## single Cd atom on suspended single-layer 1H-MoSe₂ with one V_Se in the top face
r2SCAN+rVV10 results
remark: this method missed its lab check
−ΔE_ads at the most stable site, relative to the free atom: 1.00 eV
energy at the top of the pass-through barrier, relative to the atom far from the sheet: 3.89 eV
adsorption energy at the most stable site relative to bulk Cd, negative if more stable than the bulk: 0.32 eV
ETS for penetration vs. bulk Cd: 5.22 eV
ΔE at the most stable site, relative to an adatom on the defect-free sheet: -0.76 eV
energy at the through-sheet saddle point with respect to an adatom on the defect-free sheet: 4.13 eV

## GaAs, Fe interstitial (Feᵢ), ground-state structure at each charge state q
r²SCAN results
remark: one charge would lose its carrier to a band
transition level ε(+/2+) measured from the VBM: -0.01 eV
rate of change with pressure of ET − EV for the (+2/+1) level: -43 meV/GPa
d(EC − ET)/dp, +2/+1 level: 153 meV/GPa